DFT results

crystal	functional	remark	minimum Mn–Se distance for defect charge +1 [Å]	Mn Bader charge, charge state +1 [e]	minimum Mn–Se distance for defect charge 0 [Å]	Mn Bader charge, charge state 0 [e]	minimum Mn–Se distance for defect charge -1 [Å]	Mn Bader charge, charge state -1 [e]
Mn on Mo's site in free-standing monolayer 2H-MoSe2	HSE06 hybrid DFT	such sites, shapes and spins missed their lab check	2.48	0.96	2.45	0.98	2.45	1.01